DFT results

We ran SevenNet-l3i5 (machine-learned potential) on NbMo₃CN₃ (space group No. 156) and found that its energy of formation is -0.4 eV/atom.